Within HSE06 on r2SCAN geometries, an H atom (neighbours Ga at 1.59 Å (which has 4 O); nearest O at 2.49 and 2.60 Å) at an O vacancy holding one H (charge -1; as H on metal; the missing O was bonded to 2 In and 2 Ga; nearest metals Ga at 1.8 Å, Ga at 2.3 Å, In at 2.5 Å, Zn at 3.4 Å and In at 3.5 Å) in InGaZnO₄ (amorphous, quench rate = 270 K/ps) (remark: such values missed their lab check, which had only other elements; a learned potential made the glass; the structure isn't a minimum in HSE06; it may ionize in a larger cell; metals trap two of the electrons, and in HSE06 such forms are almost never as stable as charge +1; includes a lasting rearrangement of the glass) is found to have a ²H NMR quadrupolar coupling parameter C_Q of 0.060 MHz and a quadrupolar asymmetry of 0.15.